Compound; Space group; Case; Functional; Result
Sc₃TeSe; P2₁/m, no. 11; (010) face, film thickness 7.8 Å; LDA; workfunction 3.13 eV
La₃Ir₂; R3̄, no. 148; Hf substituting for La (14-fold site), 1-in-18 replacement; r2SCAN; density of states N(E) averaged over approximately EF ± 0.4 eV 0.781 states/eV per atom
HgSnBi₂; R3̄m, no. 166; -; PBEsol; Debye temperature from elastic constants 134.9 K
ZnCdHgS3; Cc; -; PBEsol; me* 0.09 mₑ